| Crystal | Case | Method | Remark | Equilibrium defect charge state across the full band gap of Si₀.₇₅Ge₀.₂₅ [e] |
|---|---|---|---|---|
| a Si dangling bond (backed by one Ge, one O and one Si) with added SH near the interface of HfO2/SiO2 on Si0.75Ge0.25(001) strained to Si | 0.6 Å into the Si0.75Ge0.25 from interface 1, the upper (001) face of Si0.75Ge0.25 against SiO2 | DFT-r2SCAN | one site in one model; shallow levels aren't counted; a lower structure may be missing | 0.00 |